Computed values

Within optB88-vdW, SnPtSe4 in C2/m is found to have a volume of 24.9 Å³ per atom.

A Ga substitutional on Pb in lead tetraborate in Pmn2_1 (1-in-4 replacement) was studied in r²SCAN+rVV10, where its calculated gap between filled and empty levels equals 1.324 eV.

Within r²SCAN+D3(BJ), neutral Cu in an interstitial position in K2AlH5 in P4/mmm (32-atom simulation cell) is found to have a net spin moment of the cell of 1 μB and a largest spin moment on one atom of 0.031 μB.

the (110) V3Fe2 surface in P4/mmm (film thickness 8.1 Å) was studied in r²SCAN (remark: doubtful), where its surface energy equals 2.50 J/m².

Within r²SCAN, ordered Mg0.5Hg0.5Se0.75S0.25 in Pm is found to have a volume of 26.9 Å³ per atom.

the (010) BaCu2Te2 surface in Pnma (film thickness 8.8 Å) was studied in BEEF-vdW, where its calculated band gap equals 1.02 eV.

Within rev-vdW-DF2, an isolated sheet of NbS2H in R3m (1L) is found to have a cleavage energy of 0.35 J/m².

InGaAl3O8 in Cm was studied in GGA-PBEsol, where its density of states within about 0.4 eV of the Fermi level equals 0.417 states/eV per atom.

The (101) surface of FeCo3Ga2 in P4/mmm (5.4 Å film) was studied in PBEsol+SOC, where its net moment equals 0.89 μB per atom.

The (110) surface of La4YGa5 in P4/mmm (7.8 Å film) was studied in GGA-PBEsol, where its work function equals 3.35 eV.

Within GGA-PBEsol, a Se substitutional on Br in a sheet of scandium bromide (16.7% Se doping) is found to have a net spin moment of the cell of 1 μB and a largest spin moment on one atom of 0.577 μB.

A Fe substitutional on Ni (8-fold site) in CaCu5-type YbNi5 (1-in-30 replacement) was studied in PET-OMat-S (machine-learned potential), where its substitution energy equals 0.15 eV.